{"formula": "Hf2CaBaO6", "sg": "#123", "xc": "rev-vdW-DF2", "CBM effective mass [mₑ]": 0.49}
{"formula": "CdZnSeTe", "sg": "#25", "case": "+2% uniaxial deformation along [010], cell otherwise fixed", "xc": "PBEsol", "CBM effective mass [mₑ]": 0.06}
{"formula": "TlPbI3", "sg": "Pm-3m", "xc": "PW91", "CBM effective mass [mₑ]": 0.16}
{"formula": "Sr2PtSO6", "sg": "I4/m", "xc": "PBEsol", "CBM effective mass [mₑ]": 1.27}
{"formula": "SnCd2GeO6", "sg": "#146", "case": "+2.4% (0001) biaxial strain", "xc": "PBE", "CBM effective mass [mₑ]": 0.14}
{"formula": "beta-silicon nitride", "case": "at 5 GPa", "xc": "rSCAN", "CBM effective mass [mₑ]": 0.49, "expt.": "Si3N4 (amorphous): electron mass = 0.5 m_e (film, approximate value)"}
{"formula": "TlCsBrF2", "sg": "#44", "xc": "PBEsol", "remark": "doubtful", "CBM effective mass [mₑ]": 0.65}
{"formula": "In3Br2I", "sg": "P-6m2", "xc": "PBEsol", "CBM effective mass [mₑ]": 0.15}
{"formula": "lonsdaleite (C)", "sg": "P63/mmc", "case": "-2% biaxial strain in the (0001) plane", "xc": "PBEsol", "CBM effective mass [mₑ]": 0.37, "expt.": "unstrained C (diamond, Fd-3m): electron mass = 0.386 m_e (single crystal, conductivity, time-resolved cyclotron resonance)"}
{"formula": "AlGaB2N4", "sg": "#8", "case": "under biaxial strain of -3% in the (100) plane, other dimensions fixed", "xc": "r2SCAN", "CBM effective mass [mₑ]": 0.58}
{"formula": "sodium lanthanum titanate", "sg": "#123", "xc": "optB88-vdW", "CBM effective mass [mₑ]": 0.65}
{"formula": "GeSiO4", "sg": "#5", "case": "-1.5% uniaxial strain parallel to [001]", "xc": "LDA", "CBM effective mass [mₑ]": 0.62}